Ra2HgSeO6 (Fm-3m)
functional: PET-MAD-S 1.6 (machine-learned potential)
incompressibility: 97 GPa